Calculated properties

At the r2SCAN level, TaAlO4 in P2/c shows a computed Eg of 4.18 eV.

According to PET-OMat-S (machine-learned potential), Li3Fe3Se4 in Cm (remark: not the ground state; without LO-TO splitting) has a highest-frequency Γ mode without LO–TO splitting of 377 cm⁻¹.

At the PBEsol level, NbLaBa2O6 in C2/m shows a shortest O–neighbor distance in the first coordination shell of 1.997 Å and a maximum distance from O to its first-shell neighbors of 1.997 Å.

According to PBE, tetragonal perovskite TiPbO3 (remark: doubtful: it includes the strain energy of another functional's geometry) has a relative energy E_rel (reference: Pm-3m structure) of -32.28 meV per atom.

According to PET-OMAD-S (machine-learned potential), ZnPb2S2Se in P3m1 has an elastic stiffness c44 of 29.84 GPa.

According to SevenNet-l3i5 (machine-learned potential), HfZrTiN3 in P3m1 has a lowest zone-centre optic mode frequency (negative when imaginary) of 109.7 cm⁻¹.

At the PBEsol level, Al2Cu2SSe3 in C2 shows a CBM effective mass of 0.14 mₑ.

Experimentally, unstrained Sb2Se1.5Te1.5 (alloy) has an optical gap of 0.09 eV (optical properties). According to HSE06@PBE, ordered Sb2Se1.5Te1.5 in C2/m (+4.5% shear strain between [010] and [100]) has a computed Eg of 0.00 eV.

At the HSE06 level, CdZnO2 in P3m1 shows a computed minimum direct band gap of 1.474 eV.

In the lab, unstrained Sn (β, white, I41/amd) shows a density of 7298 kg/m³ (298 K). According to PBEsol, Sn in Imma (-4.5% biaxial strain in the (001) plane) has a lattice parameter along the a axis of 5.408 Å, a length of lattice vector b of 5.681 Å, a c-axis lattice parameter of 3.314 Å, a density of 7.745 g/cm³, an average nearest-neighbor distance of 2.880 Å and a shortest Sn–neighbor distance in the first coordination shell of 2.880 Å.

According to rigid-ion Morse (force field), ordered Zr0.25Ti0.75O2 in P2 (at 5 GPa) has an atomic volume of 10.7 Å³ per atom.

According to r2SCAN, InGaAsBi in P3m1 (remark: doubtful) has a near-Fermi-level density of states (DOS, window half-width ≈ 0.2 eV) of 0.177 states/eV per atom.